{"formula": "SrLaI4", "sg": "C2/c", "xc": "r2SCAN+rVV10", "unscreened free-electron (Drude) plasma energy [eV]": 1.60, "lowest unscreened intraband plasma energy over electric-field directions [eV]": 0.07, "lowest plasmon energy ħω_pl [eV]": 1.04, "onset of interband transitions [eV]": 1.15, "energy width of the transparent range above the plasmon [eV]": 0.12, "solar energy absorption of an opaque layer [%]": 81}
{"formula": "Ag2PtF6", "sg": "P42/mnm", "xc": "r2SCAN meta-GGA", "hull distance [meV/atom]": 0.0, "E_coh [eV/atom]": 3.31, "density ρ [g/cm^3]": 6.19, "ΔEf with SOC [eV/atom]": -1.464}
{"formula": "Ag2ZnGeSe4", "sg": "I-4", "xc": "r2SCAN meta-GGA", "in-plane (ab) electron effective mass [mₑ]": 0.11, "conduction-band effective mass along c [mₑ]": 0.098}
{"formula": "CmTiO4", "sg": "P2/c", "xc": "r2SCAN meta-GGA", "density of states at the Fermi level [per eV per atom]": 0.34}